Computed values

The (100) surface of Cs2PdI2Cl4 (space group I4/mmm) (4.0 Å film) was studied in HISS, where its EA equals 4.73 eV.
The (010) surface of MgHg2S3 (space group Imm2) (12.3 Å film) was studied in LDA, where its EA equals 5.05 eV.
A sheet of S4TeZr was studied in HSE12s, where its EA equals 4.71 eV.
The (11-20) surface of In3Ga2As4Sb (space group R3m) (4.2 Å film) was studied in HISS, where its EA equals 3.53 eV.
Within BEEF-vdW, a (11-20) slab of AlCOY (space group P63mc, hexagonal) (film 3.4 angstroms in thickness) is found to have an EA of 2.57 eV.
A (110) slab of GaI5Na4 (space group C2/m, monoclinic) (film 8.6 angstroms in thickness) was studied in HSE06, where its EA equals 2.06 eV.
A (11-20) slab of BaKSb (space group P63/mmc, hexagonal) (film 8.9 angstroms in thickness) was studied in AM05, where its EA equals 1.84 eV.
A (100) slab of orthorhombic perovskite CoLuO3 (film 8.1 angstroms in thickness) was studied in r2SCAN, where its EA equals 4.75 eV.
Within SG4, a (100) slab of Pb7S5Se2 (space group P-1, triclinic) (film 8.2 angstroms in thickness) is found to have an EA of 3.46 eV.
A sheet of CoC4N2H4Cl2 (space group Cmmm, orthorhombic) (1L nanosheet) was studied in HISS, where its EA equals 3.73 eV.
Within TASK, a (001) film of CaF6Ti (slab thickness of about 8 Å) is found to have an EA of 4.07 eV.
A (010) slab of ordered Si0.5Ge0.5 (space group P21/m, monoclinic) (H-terminated 7.8 Å slab) was studied in r2SCAN, where its EA equals 3.26 eV.
Within HSE06, a sheet of GeS (remark: doubtful) is found to have an EA of 3.80 eV.
Within PBEsol, a (10-10) slab of O8SiSrV2 (space group P-3, trigonal) (film 4.6 angstroms in thickness) is found to have an EA of 5.32 eV.
Within BLYP, a (100) slab of Cu2GeSSe2 (space group Cmc21, orthorhombic) (film 17.3 angstroms in thickness) is found to have an EA of 4.07 eV.
A sheet of Br6CaTh (space group Pmma, orthorhombic) (1L nanosheet) was studied in HSE06+D3(BJ) (remark: doubtful: a label or description may not fit the structure that was computed), where its EA equals 3.92 eV.